Simulation summary

compound  system  method  remark  result
non-crystalline In–Ga–Zn oxide with [In]:[Ga]:[Zn] = 1:1:2  O atom (neighbours Ga at 1.96 Å (which has 5 O), Zn at 2.08 Å (5 O), In at 2.15 Å (6 O), In at 2.18 Å (5 O)), defect-free, quenched sample 7  LAK ΔSCF on r2SCAN geometries  not checked against measurements; a learned potential made the glass  O 1s binding energy relative to the average for oxygen in the defect-free film -0.36 eV
amorphous In-Ga-Zn oxide (In:Ga:Zn = 2:3:1)  O atom (bonded to 1 In and 3 Ga; to 1 In and 2 Ga without the defect; 3.00 Å from the defect) at an O vacancy (charge 0; the missing O was bonded to 2 In and 2 Ga; nearest metals In at 1.9 Å, Ga at 1.9 Å, Ga at 2.4 Å, In at 2.4 Å and In at 3.6 Å)  HSE06 on r2SCAN geometries  such values missed their lab check; a learned potential made the glass  ¹⁷O quadrupole coupling C_Q (eQV_zz/h) 4.56 MHz
amorphous Ga2O3  O atom (bonded to 3 Ga at 1.86 to 2.02 Å) (the higher in coupling of 2 such), defect-free, quenched sample 6  r2SCAN meta-GGA  such values missed their lab check; a learned potential made the glass  ¹⁷O quadrupole coupling C_Q (eQV_zz/h) 5.92 MHz; asymmetry parameter η of the electric field gradient tensor 0.36
(0001)-oriented hexagonal La2O3 with a hydroxylated surface carrying 10.0 OH sites per nm²  surface O atom (bonded to H and La, and to Al of the adsorbate; 1.1 Å above the adsorbate-free surface's top heavy atom) beside the adsorbed product of the step O-H* + O-AlMe(OiPr)* → (O)2Al(OiPr)* + CH4 (earlier: AlMe2(OiPr) monomer binds at O-H and loses Me as CH4), coverage 0.83 per nm²  PBEsol ΔSCF on r2SCAN+rVV10 geometries  its lab check passed, but had no case like this; one of several forms of this termination; the surface is metastable, as it has a lower form; the product may have lower forms; a little less sure, as it converged slowly  O 1s core ionization energy (relative to the vacuum level of the surface with no adsorbate, calibrated using one experimental peak) 535.61 eV
AlCpCl2(ads) → AlCpCl(ads) + Cl(ads) on Al/Ir-terminated IrAl (110)  -  RPBE//rev-vdW-DF2  an adsorbate's ring lies on the surface, and has nearly left its metal; the saddle has no imaginary mode on a rigid slab  forward activation barrier from the adsorbed reactant 0.43 eV
reaction Ru(CO)4* → Ru(CO)3* + CO* on Ru/Si-terminated CsCl-type RuSi(110) precovered with 5.1 Cl per nm²  0.97 nm² cell  optB88-vdW//rev-vdW-DF2  the same calculation in rev-vdW-DF2 missed its lab check on clean surfaces' barriers; the barrier may be too high, as the path starts above the reactants' lowest state; the saddle has no imaginary mode on a rigid slab; the layer rearranges into a higher form than its reference, and a lower one may exist; the clean surface's value is doubtful  TS energy shift, covered minus clean surface, gas-referenced 0.49 eV
non-crystalline In–Ga–Zn oxide with [In]:[Ga]:[Zn] = 1:2:1  O atom (bonded to 2 Ga and 1 Zn; 3.52 Å from the defect) at an O vacancy (charge +2; the missing O was bonded to 1 In and 3 Ga; nearest metals In at 2.0 Å, Ga at 2.3 Å, Ga at 2.3 Å, Ga at 2.6 Å and Ga at 3.4 Å)  r2SCAN meta-GGA  such values missed their lab check; a learned potential made the glass; includes a lasting rearrangement of the glass  ¹⁷O quadrupole coupling C_Q (eQV_zz/h) 5.39 MHz; asymmetry parameter η of the electric field gradient tensor 0.68
monoclinic hafnium dioxide  complex of a tungsten-on-hafnium substitution and an oxygen vacancy, charge -1, spin 3/2, on the O site with 3 Hf at a mean 2.08 Å, about C1 symmetry, nucleus: W with 5 O at 2.02 to 2.68 Å, part of the defect and with the most spin  r2SCAN on HSE06 geometries  transition-metal guests' couplings missed their lab check; the orbital term is left out, and may be large; the isotropic part lacks core polarization; in a test radical the isotropic part was over 25% off the all-electron value  axial hyperfine parameter b for ¹⁸³W (with A∥ = a + 2b) 1.34 MHz